First-principles data

r2SCAN run on hexagonal La₃MgAlS₇ (space group P6₃, no. 173) finished: electron occupation of the 5d subshell per lanthanum atom = 1.7, electron occupation of the 4f subshell per lanthanum atom = 0.2, occupied La 4f band centre relative to the VBM = -1.33 eV, electron occupation of the 3p subshell per aluminum atom = 1.6, electron occupation of the 3p subshell per sulfur atom = 4.8, occupied S 3p band centre relative to the VBM = -1.81 eV
r2SCAN run on rhombohedral Nd₃ScO₆ (space group R3̄, no. 148) finished: average volume per atom = 15.7 Å³/atom
r2SCAN run on monoclinic Rb₃Na₂OsO₆ (space group C2/m, no. 12) finished: magnetic moment on the osmium atom = 0.42 μB
r2SCAN run on tetragonal Pd₇InSi₂ (space group I4/mmm, no. 139) finished: interband ε2 averaged over 800–2500 nm = 38